DFT results

* Mo(110) (clean surface), reaction [C4H9O3P]H* + MoCl5 → [C4H9O3P]MoCl4* + HCl at a full inhibitor layer of butylphosphonic acid (bound by BuPO3H2 → PC4H10O3* + ½ H2; 5.9 per nm²), A = 1.54 nm², P = 10 Pa: transition-state theory on rev-vdW-DF2//r2SCAN+rVV10 (remark: not checked against measurements; each molecule is taken to wait as the bound ion; from a constrained structure, not a true saddle; with estimated vibrations) log10 of the probability of reaction per gas-surface collision at 400 °C -33.8